DFT results

According to r²SCAN, Hf0.5Zr0.5O2:(Si,Ce) in the polar Pca2₁ phase, on 3.12% and 3.12% of cation sites respectively (σ = 0, one Hf15Zr15SiCeO64 SQS supercell, coherent polarization reversal with polar/spacer layer exchange) (remark: not checked against measurements) has a total energy change on polarization reversal with the dopant configuration frozen of 4.5 meV per formula unit and a spontaneous polarisation along c, taken as half the switched charge of 46.8 μC cm⁻². At the HSE level, substitutional Fe on the La site in hexagonal lanthana (charge +1, spin 3, about Cs symmetry, nucleus: O with 1 Fe at 1.91 Å and 3 La at 2.50 to 2.62 Å, 1.91 Å from the atom with the most spin) shows a p-orbital spin population in the atom's PAW sphere of 0.144 electrons. At the r2SCAN+rVV10 level, the band of the symmetric C-H stretch of CH3 bonded to Al (3 modes per cell) at the reacting site after the step O-SiMe3* + [AlMe2(OiPr)]2 → O-Al2Me3(OiPr)2* + SiMe4 (earlier: SiMe3(NMe2) binds at O-H and loses NMe2 as HNMe2) on α-cristobalite SiO2(101) with 4.9 single silanols per nm² (1.6 nm² cell) (remark: such values missed their lab check in r2SCAN+rVV10; the product may have lower forms) shows a minimum harmonic wavenumber among the band's modes of 2979 cm^-1, a ν̃_harm of the band's highest-wavenumber component of 2991 cm^-1, a harmonic IR band position for out-of-plane polarization of 2990 cm^-1 and an infrared absorption wavenumber (harmonic approx., in-plane field) of 2983 cm^-1. At the RPBE//r2SCAN+rVV10 level, the etch step *TaBr + *Br → TaBr2(g) (the Ta is an adatom, and takes Br from the terrace) on Br-covered Ta(110) (0.8 Br atoms per nm² on the terrace) (1.23 nm² supercell) (remark: not checked against measurements; its electronic state is in doubt; the open-shell product is less sure) shows an overall energy barrier, desorption included (largest energy rise from any state to any later state) of 4.70 eV. At the r2SCAN-D4//ωB97X-D3(BJ) level, the gas-phase protolysis Hf(N(CH3)2)3Cp + HCOOH → Hf(N(CH3)2)2(HCOO)Cp + HN(CH3)2 (remark: the same calculation in ωB97M-V missed its lab check on transition metals' reaction enthalpies) shows a reaction enthalpy ΔH_r (298 K) of -107.2 kJ mol⁻¹. According to TASK on r2SCAN geometries, the F-43m GaSb host with selenium incorporated at 3.12% of the antimony lattice positions (5.5×10²⁰ cm⁻³) (regular array of uncharged dopant atoms, r2SCAN+rVV10-optimized cell of the undoped host, spin-orbit effects omitted) (remark: the same calculation in HSE06 missed its lab check) has a band-filling shift of the absorption edge for as many electrons in the rigid bands of the dopant-free host of 0.606 eV, an optical effective mass of the undoped host in the rigid-band approximation at the same electron concentration of 0.176 mₑ and a ħω_p (unscreened, undoped host in the RBA, equal electron density) of 2.08 eV. At the RPBE at r2SCAN's lattice level, N on O's site next to Y on Hf's site in HfO2 in Pca21 (charge 0, at a 3-fold site of O, C1 symmetry) shows a N-O bond distance at the defect site of 1.559 Å. At the r2SCAN ΔSCF on HSE06 geometries level, an O atom (bonded to 1 H at 1.00 Å and 1 Si at 1.61 Å with an angle of 112°; bonded to the added H; 2.0 Å into the amorphous SiO2 from the interface) at interstitial H (charge -1; 1.2 Å into the amorphous SiO2 from the interface) in a stack of SiO2/4H-SiC(1-100) stack (remark: atoms' shifts narrowly missed their lab check; one small model of the interface; its carriers may lie in a trap of the stack's own; the H stays a proton, with its electrons on the stack's own atoms) shows an O 1s BE shift (reference: mean peak position inside the amorphous SiO2, defect absent) of -2.21 eV.